- phosphorus(III) fluoride (PF₃) (P6₃), at p = 2 GPa: HSE06+D3(BJ) calculated band gap 7.44 eV
- Sc5RhAu4 (P4/mmm): DFT (r2SCAN) density 9.822 g/cm³, mean distance to the nearest neighbour 2.891 Å, lattice constant a 3.342 Å, lattice constant c 16.89 Å, mean distance from the Au site to its 8 nearest neighbours 2.923 Å
- Au2CdSiS4 (Pmn21): DFT (r2SCAN) (remark: doubtful) hole mass (harmonic mean over directions) 0.702 m_e
- K₃TeO₄F (P-43m): hybrid DFT (HSE06) calculated smallest direct gap 5.133 eV
- HfTiFe₃Sb₂ (R3m): DFT-PBEsol (remark: doubtful) electron effective mass 2.44 electron masses
- Zr₁₀NbW (P-1): DFT (r2SCAN) formation energy 0.08 eV per atom
- AgSnBi₂Te₄ (P2/m), at p = 2 GPa: r2SCAN-L volume 30.3 Å³ per atom
- Li₅AgS₄ (C2/m): SevenNet-l3i5 (machine-learned potential) formation energy -0.87 eV per atom